According to r²SCAN, ε-Fe2N-type V2C has a D_calc of 5.836 g/cm^3, a mean nearest-neighbour (NN) spacing of 2.010 Å, an a-axis lattice constant of 4.994 Å, a c-axis lattice parameter of 4.501 Å and an average V-site bond length (3 nearest neighbors) of 2.015 Å. Experiment gives V2C (Fe2N type, P63/mmc) a density of 5750 kg/m³, or 5.75 g/cm³.

According to r²SCAN, Fr6Te2SeS in P3 has a D_calc of 5.606 g/cm^3, a mean nearest-neighbour (NN) spacing of 3.433 Å, an a-axis lattice constant of 9.793 Å, a c-axis lattice parameter of 6.080 Å, a mean Se NN distance of 2.273 Å and a mean S NN distance of 2.273 Å.

According to r²SCAN, Nb4Rh4BiSb3 in P-43m has a D_calc of 9.345 g/cm^3, a mean nearest-neighbour (NN) spacing of 2.658 Å, an a-axis lattice constant of 6.225 Å, an average distance from Sb to its 4 nearest neighbors of 2.659 Å and an average distance from Bi to its 4 nearest neighbors of 2.811 Å.

According to HSE06, the K-Rb-Mg-Bi compound KRb3Mg4Bi4 in I4mm has a D_calc of 4.781 g/cm^3, a mean nearest-neighbour (NN) spacing of 3.246 Å, an a-axis lattice constant of 7.004 Å, a c-axis lattice parameter of 17.40 Å, an average distance from Rb to its 9 nearest neighbors of 3.856 Å and an average distance from K to its 9 nearest neighbors of 3.800 Å.

At the GGA-PBEsol level, tantalum tungsten silicide (TaWSi2) in Amm2 shows a D_calc of 12.00 g/cm^3, a mean nearest-neighbour (NN) spacing of 2.504 Å, an a-axis lattice constant of 4.092 Å, a b of 3.149 Å, a c-axis lattice parameter of 9.041 Å and an average Si-site bond length (12 nearest neighbors) of 2.792 Å.

According to r²SCAN, Ca2SeS2 in C2/m has a D_calc of 3.101 g/cm^3, a mean nearest-neighbour (NN) spacing of 2.658 Å, an a-axis lattice constant of 7.534 Å, a b of 5.475 Å, a c-axis lattice parameter of 5.871 Å and a conventional-cell β of 99.13 deg.

According to GGA-PBEsol, nickel niobium vanadium oxide (NiNbVO6) in P1 has a D_calc of 4.910 g/cm^3, a mean nearest-neighbour (NN) spacing of 1.803 Å, an a-axis lattice constant of 3.609 Å, a b of 5.027 Å, a c-axis lattice parameter of 6.474 Å and an average Ni-site bond length (4 nearest neighbors) of 1.975 Å.

According to HSE06, Zn3SnS4 in I-42m has a D_calc of 4.010 g/cm^3, a mean nearest-neighbour (NN) spacing of 2.416 Å, an a-axis lattice constant of 5.734 Å, a c-axis lattice parameter of 11.16 Å and an average S-site bond length (3 nearest neighbors) of 2.378 Å.

According to r2SCAN+D3(BJ), Bi2TeSe2 in C2/m has a D_calc of 7.515 g/cm^3, a mean nearest-neighbour (NN) spacing of 2.926 Å, an a-axis lattice constant of 20.39 Å, a b of 4.223 Å, a c-axis lattice parameter of 7.295 Å and a conventional-cell β of 98.11 deg. Experiment gives Bi2TeSe2 (skippenite, R-3m) a density of 7.94 g/cm³ (calculated from X-ray cell).

According to r²SCAN, aluminum rhodium fluoride (AlRhF6) in R-3 has a D_calc of 4.567 g/cm^3, a mean nearest-neighbour (NN) spacing of 1.828 Å, an a-axis lattice constant of 4.841 Å, a c-axis lattice parameter of 13.11 Å, an average distance from Rh to its 6 nearest neighbors of 1.984 Å and an average distance from Al to its 6 nearest neighbors of 1.806 Å.

At the r²SCAN level, Li2CdIn in F-43m shows a D_calc of 5.272 g/cm^3, a mean nearest-neighbour (NN) spacing of 2.911 Å, an a-axis lattice constant of 6.722 Å and an average Cd-site bond length (8 nearest neighbors) of 2.911 Å.

According to GGA-PBEsol, VZnAgS2O2 in C2 has a D_calc of 4.085 g/cm^3, a mean nearest-neighbour (NN) spacing of 1.974 Å, an a-axis lattice constant of 7.161 Å, a b of 9.109 Å, a c-axis lattice parameter of 5.098 Å and a conventional-cell β of 128.5 deg.

At the r²SCAN level, Ge2C in Imm2 shows a D_calc of 5.809 g/cm^3, a mean nearest-neighbour (NN) spacing of 2.063 Å, an a-axis lattice constant of 3.466 Å, a b of 10.47 Å, a c-axis lattice parameter of 4.953 Å and an average C-site bond length (4 nearest neighbors) of 2.040 Å.

At the GGA-PBEsol level, La2AsN in P4/mmm shows a D_calc of 6.401 g/cm^3, a mean nearest-neighbour (NN) spacing of 2.871 Å, an a-axis lattice constant of 4.060 Å, a c-axis lattice parameter of 5.772 Å and an average La-site bond length (6 nearest neighbors) of 2.876 Å.

According to r²SCAN, aluminum gallium nitride (AlGaN2) in P4/nmm (2 + 2 superlattice) has a D_calc of 5.858 g/cm^3, a mean nearest-neighbour (NN) spacing of 2.026 Å, an a-axis lattice constant of 2.921 Å, a c-axis lattice parameter of 8.288 Å, an average distance from Al to its 6 nearest neighbors of 2.051 Å and an average distance from Ga to its 6 nearest neighbors of 2.084 Å.

At the r²SCAN level, Zr2TeS in Pmc21 shows a D_calc of 6.287 g/cm^3, a mean nearest-neighbour (NN) spacing of 2.659 Å, an a-axis lattice constant of 3.614 Å, a b of 7.282 Å, a c-axis lattice parameter of 6.866 Å and an average distance from Te to its 6 nearest neighbors of 2.947 Å.